First-principles data

SiO2(101) (α-cristobalite, single SiOH: 4.9 nm⁻²), Al atom (bonded to O and 2 C, and to O of the surface) of intact adsorbed AlMe2(OiPr), coverage 0.61 per nm² | HSE06 ΔSCF on r²SCAN+rVV10 geometries (remark: its lab check passed, but had no case like this; its calibration, in a metal, may not carry over) | Al 2p3/2 BE (vs. E_vac of the adsorbate-free surface, one-point calibration to experiment): 78.84 eV
C (interstitial) at the MoSi2(110)∥SiC(111) coincidence interface (tetragonal MoSi2, Si-terminated 3C-SiC), one solute atom per 0.71 nm², matched at 4:9 surface cells, rotated by 0.1°, SiC strained by -2% and -2.3% | DFT (r2SCAN) (remark: this method missed its lab check; an idealized interface, with no sites tried inside the SiC) | Rice-Wang strengthening energy per solute atom (positive = strengthening, negative = embrittling), solute remaining on the MoSi2 surface: 0.56 eV | ΔW_sep/A, solute on the MoSi2 fracture surface: 0.13 J/m2
amorphous InGaZnO4 of low density (5.53 g/cm³), In atom (neighbours O at 2.06, 2.13, 2.17, 2.23, 2.24 and 2.34 Å; nearest metal Ga at 2.84 Å; 5.05 Å from the defect) at an O vacancy holding one H (charge 0; as H on metal; the missing O was bonded to 1 In, 1 Ga and 1 Zn; nearest metals Zn at 1.8 Å, In at 2.4 Å, Ga at 2.8 Å, In at 3.2 Å and Zn at 3.4 Å) | LAK on r²SCAN geometries (remark: a learned potential made the glass; it may ionize in a larger cell; this form is never the stable one in HSE06) | s-projected atomic spin population (PAW sphere): 0.003 electrons | p component of the local spin magnetization in the PAW sphere: 0.000 electrons | d spin density integrated over the atom's PAW sphere: 0.000 electrons
glassy Ga2O3, Ga atom (with a share of the trapped electrons; neighbours O at 1.85, 1.90 and 1.90 Å; nearest metal Ga at 2.58 Å; 1.67 Å from the defect) at an O vacancy (charge 0; the missing O was bonded to 3 Ga; nearest metals Ga at 1.5 Å, Ga at 1.7 Å, Ga at 2.2 Å, Ga at 3.3 Å and Ga at 3.5 Å) | HSE06 on r²SCAN geometries (remark: such values missed their lab check; a learned potential made the glass) | ⁷¹Ga NMR quadrupolar coupling parameter C_Q: 17.3 MHz | quadrupolar asymmetry: 0.79